First-principles data

formula	case	theory	remark	ΔE_removal at the most favorable site found, with any ligands drawn from the surface [eV]
4H-SiC(0001̄) terminated by one H per top-layer C atom, after adsorption of 6.1 HF nm⁻²	removal of one surface atom as SiF4(g), 0.98 nm^2 surface supercell	HSE06//r2SCAN+rVV10	not checked against measurements; a rebuilt layer, which a real surface needn't reach; an upper bound; on the hexagonally stacked one of this polytype's two terraces	2.64
H-adsorbed monolayer MoS₂ at a coverage of 5.7 H nm⁻²	removal of one surface atom as H2S(g), 1.40 nm^2 surface supercell	rev-vdW-DF2//r2SCAN+rVV10	not checked against measurements; a rebuilt layer, which a real surface needn't reach; an upper bound; its electronic state is in doubt	0.38
ruthenium (101̄0) surface, bare before adsorption, with 6.5 × 10¹⁴ Br atoms/cm² adsorbed	removal of one surface atom as RuBr4(g), 0.92 nm^2 surface supercell	rev-vdW-DF2//r2SCAN+rVV10	not checked against measurements; an upper bound; its electronic state is in doubt; r2SCAN+rVV10's magnetism here may be an artefact	9.25
TiO₂ (anatase) (001) surface, clean before treatment, with O loss of 5.5 atoms/nm² compensated by 2 Br per lost O	removal of one surface atom as TiBr4(g), 1.28 nm^2 surface supercell	RPBE//r2SCAN+rVV10	not checked against measurements; a rebuilt layer, which a real surface needn't reach; an upper bound; the starting surface has a lower form	-0.97
initially clean monoclinic HfO₂(1̄11) with 5.3 HCl per nm² adsorbed	removal of one surface atom as HfCl4(g), 1.31 nm^2 surface supercell	HSE06//r2SCAN+rVV10	not checked against measurements; a rebuilt layer, which a real surface needn't reach; an upper bound	5.33
HCl/hydroxylated m-ZrO₂(1̄11), θ(HCl) = 3.0 nm⁻², bridging OH before adsorption 4.5 nm⁻²	removal of one surface atom as H2O(g), 1.33 nm^2 surface supercell	rev-vdW-DF2//r2SCAN+rVV10	not checked against measurements; a rebuilt layer, which a real surface needn't reach; an upper bound	1.18
initially bare amorphous InGaZnO₄ surface at an adsorbed HCl coverage of 6.0 nm⁻²	removal of one surface atom as InCl3(g), 1.16 nm^2 surface supercell	r2SCAN+rVV10	not checked against measurements; a rebuilt layer, which a real surface needn't reach; an upper bound; one patch of a glass that a learned potential made	4.71
Ge(111), with one H on each top Ge atom, after adsorbing 1.6 H per nm²	removal of one surface atom as GeH4(g), 1.25 nm² cell	r2SCAN+rVV10	not checked against measurements; a rebuilt layer, which a real surface needn't reach; an upper bound	2.70
TiO₂-terminated tetragonal SrTiO₃(001), initially clean, with 14.9 HCl nm⁻² adsorbed	removal of one surface atom as H2O(g), 1.21 nm^2 surface supercell	r2SCAN+rVV10	not checked against measurements; a rebuilt layer, which a real surface needn't reach; an upper bound	0.98
I/Si(111), coverage 10.4 I nm⁻², adsorbed on the clean 2×2 adatom/rest-atom reconstruction	removal of one surface atom as SiI2(g), 1.53 nm^2 surface supercell	HSE06//r2SCAN+rVV10	not checked against measurements; a rebuilt layer, which a real surface needn't reach; an upper bound	1.75
initially clean monoclinic WO₃(001) with 3.7 HBr per nm² adsorbed	removal of one surface atom as WO2Br2(g), 1.08 nm^2 surface supercell	r2SCAN+rVV10	not checked against measurements; an upper bound	4.17
GaN(101̄0) whose top Ga and N atoms carry one OH and one H respectively, after adsorbing 1.0 HCl per nm²	removal of one surface atom as NH3(g), 0.99 nm^2 surface supercell	HSE06//r2SCAN+rVV10	not checked against measurements; a rebuilt layer, which a real surface needn't reach; an upper bound	0.33